DFT results

| formula | symmetry | case | theory | remark | electron effective mass m* [mₑ] |
|---|---|---|---|---|---|
| ordered Sc0.5Al0.5BN2 | Pm, monoclinic | - | mTASK | - | 1.67 |
| ScAgO2 | P63/mmc | +1% biaxial strain in the (0001) plane, other dimensions held | vdW-DF-cx | - | 0.57 |
| Ca3PbTe2Br4 | Pm, monoclinic | - | DFT (r2SCAN) | - | 0.47 |
| KLaSTe | R3m, rhombohedral | - | WC | - | 0.62 |
| CaS2O6 | R3, rhombohedral | - | SCAN+rVV10 | - | 0.99 |
| CsMgAgTe2 | I-4m2, tetragonal | - | DFT (PBEsol) | - | 0.17 |
| Bi6O8S | R-3, rhombohedral | - | AM05 | - | 0.41 |
| LuNbO4 | F-43m | - | WC | - | 1.01 |
| SnZr2S2Se4 | C2 | - | mTASK | - | 0.48 |
| B2NP | P-4m2 | - | PBEsol+D3(BJ) | - | 0.31 |
| ordered In0.2Ga0.8P | Imm2, orthorhombic | - | DFT (r2SCAN) | - | 0.33 |
| ordered Cs0.5Rb1.5S | P-4m2, tetragonal | - | r2SCAN-L | - | 0.36 |
| Tl3Cd2Cl7 | I4/mmm | - | DFT (r2SCAN) | - | 0.50 |
| PbSnSSe | R3m, rhombohedral | - | TASK | doubtful | 0.16 |
| KTlGe2Br6 | R3, rhombohedral | - | AM05 | - | 0.58 |
| ordered AlP0.25As0.5Sb0.25 | R3m, rhombohedral | - | DFT (r2SCAN) | - | 0.33 |